Computed values

Formula & Case & Theory & Remark & Result \\
\hline
pristine TiN(100) & C atom (in C9H24HfN3; bonded to 2 H, N and C; one of 3 alike) of the adsorbed product of the step Hf(NEtMe)4 → Hf(NEtMe)3* + NEtMe*, adsorbate coverage of 0.86 per nm² & RPBE ΔSCF on r2SCAN+rVV10 geometries & its lab check passed, but had no case like this; the product may have lower forms; the hole is probably overscreened in this small cell & BE(C 1s) relative to the Fermi edge with single-line experimental calibration 286.64 eV \\
gas-phase dissociative electron attachment e⁻ + CuMe → Cu⁻ + CH3 & - & PBE0-D3(BJ)//ωB97X-D3(BJ) & not checked against measurements & Eth (thermochemical, 0 K) 1.21 eV \\
amorphous InGaZnO4 generated with a cooling rate of 270 K/ps & O atom (neighbours Ga at 1.83 Å (which has 4 O), Zn at 2.07 Å (4 O), In at 2.19 Å (5 O), In at 2.40 Å (6 O)), no defects, quench no. 2, restructured to lower energy, spectral broadening 1 eV, energy calibration based on the experimental peak position of ZnO & r2SCAN with half a core hole & such values missed their lab check; a learned potential made the glass & rising-edge energy at 0.25 Mb in the O K-edge absorption spectrum 532.00 eV; E_centroid (O K-edge XAS, 528–548 eV) 538.78 eV; O K-edge XANES peak energy (peak 1 of 3) 534.1 eV; energy position of oxygen K-edge XANES peak 2 of 3 537.7 eV; oxygen K-edge NEXAFS peak position (3rd peak out of 3) 539.1 eV \\
dissociative electron attachment to gas-phase WO2(OH) yielding WO(OH)⁻ + O & - & B2GP-PLYP-D3(BJ)//ωB97X-D3(BJ) & not checked against measurements; a ground state's spin is unsure & Eth (thermochemical, 0 K) 5.96 eV \\
aqueous equilibrium HF ⇌ F⁻ + H⁺ & - & LC-ωPBE-D3(BJ)/SMD//B3LYP-D4 with no outer waters and a literature proton hydration energy & the same calculation in ωB97M-V/SMD missed its lab check; the method's mean absolute error on like measurements is 3.8 log units & pKa (25 °C) 13.0 \\
IrCl(CO)3* + Al* → Ir(CO)3* + AlCl* step on the (111) surface of Ir & - & harmonic transition-state theory on optB88-vdW//rev-vdW-DF2 & the same calculation in rev-vdW-DF2 missed its lab check on barriers & log10 of the forward rate coefficient in s⁻¹ per surface site at 200 °C, for unit coverages of the reactants 11.8; log10 of the forward rate coefficient in s⁻¹ per surface site at 300 °C, for unit coverages of the reactants 11.9; log10 of the forward rate coefficient in s⁻¹ per surface site at 400 °C, for unit coverages of the reactants 12.0; log10 of the reverse rate coefficient in s⁻¹ per surface site at 300 °C, for unit coverages of the reacting species -0.1 \\
adsorbate-free (111) surface of CoSi2 with Si/Co/Si as its top three atomic layers & intact adsorbed NO, adsorbate coverage of 0.91 per nm² & r2SCAN on r2SCAN+rVV10 geometries & - & post-adsorption work function φ 5.29 eV \\
amorphous phase of In-Ga-Zn-O with 3:1:1 cation stoichiometry & O atom (bonded to 2 In and 2 Zn; 3.40 Å from the defect) at interstitial H (charge +1; as a hydroxyl; nearest metals Zn at 2.4 Å, Zn at 2.4 Å, In at 2.6 Å, Zn at 2.8 Å and Zn at 2.9 Å) & HSE06 on r2SCAN geometries & such values missed their lab check; a learned potential made the glass & ¹⁷O quadrupolar coupling constant C_Q 5.09 MHz \\
Σ55 (756)[11-2] symmetric tilt grain boundary in fcc Cu & - & r²SCAN & - & minimum Cu-Cu internuclear distance 2.33 Å \\
the gas-phase dissociative electron attachment e⁻ + Sn(nBu)Cl2 → SnCl2 + nBu⁻ & - & B2GP-PLYP-D3(BJ)//ωB97X-D3(BJ) & not checked against measurements & Eth (thermochemical, 0 K) 0.97 eV \\
tetragonal (P42/nmc) ZrO2 with In on 12.5% of the cation sites and compensating vacancies on 3.12% of the O sites & stress-free, one quasi-random Zr28In4O62 cell & GGA-PBEsol & not checked against measurements & minimum pseudocubic lattice parameter 5.079 Å; middle pseudocubic lattice parameter 5.089 Å; largest pseudocubic lattice parameter 5.166 Å \\
dried amorphous SiO2, with strained, exposed Si and 1.4 free OH per nm² & Si atom (in Cl3Si; bonded to 3 Cl, and to O of the surface) of reacted SiHCl3 (split into Cl3Si (on O) and H (on Si)), coverage 0.69 per nm² & r2SCAN ΔSCF on r2SCAN+rVV10 geometries & not checked against measurements; one small patch, and a learned potential made the glass; the surface is metastable, as it has a lower form; other products may be lower & Si 2p3/2 core-electron binding energy shift (ΔCEBE) from Si attached to H and 3 Cl in gaseous SiHCl3 -0.22 eV; initial-state part of the Si 2p3/2 shift (relative to Si bonded to H and 3 Cl in gaseous SiHCl3) 0.38 eV; final-state (screening) part of the Si 2p3/2 shift (relative to Si bonded to H and 3 Cl in gaseous SiHCl3) -0.60 eV \\